Computed values

Calculations on Pd₅La₃Si (#74) with r2SCAN meta-GGA yield an E_f of -0.9 eV per atom.
Calculations on Ga₄Pd₂NiY (#166) with r2SCAN meta-GGA yield an E_f of -0.6 eV per atom.
Calculations on ZrMn2Al10 (Cmcm) with r2SCAN meta-GGA yield an E_f of -0.2 eV per atom.
With r2SCAN meta-GGA, we obtain for ordered V₃Sn₀.₅Ge₀.₅ (#38) an E_f of -0.2 eV per atom.
With r2SCAN meta-GGA, we obtain for AlZn₄Au₃Sr₂ (#115) an E_f of -0.5 eV per atom.
With r2SCAN meta-GGA, we obtain for Ni₅GeP₂ (#71) an E_f of -0.4 eV per atom.
With r2SCAN meta-GGA, we obtain for ZnMg₁₁La (#12) an E_f of -0.1 eV per atom.
With r2SCAN meta-GGA, we obtain for V5Mn4Fe (P4/mmm) an E_f of -0.2 eV per atom.
Calculations on Zn₂TcTi₃ (#123) with r2SCAN meta-GGA yield an E_f of -0.4 eV per atom.
With r2SCAN meta-GGA, we obtain for PuCuBa₂O₆ (#87) an E_f of -2.6 eV per atom.
With r2SCAN meta-GGA, we obtain for AmMgH4 (Cmc21) an E_f of -0.4 eV per atom.
With r2SCAN meta-GGA, we obtain for Pt₅Pd₅Ba₂ (#47) an E_f of -0.5 eV per atom.
With r2SCAN meta-GGA, we obtain for NbRuRhPt (Pmmm) an E_f of -0.6 eV per atom.
With r2SCAN meta-GGA, we obtain for GaMn₃Cr₂ (#123) an E_f of -0.1 eV per atom.
With r2SCAN meta-GGA, we obtain for Pd₂ScSb (#225) an E_f of -0.8 eV per atom.
With r2SCAN meta-GGA, we obtain for Nb2VMo5 (I4/mmm) an E_f of -0.1 eV per atom.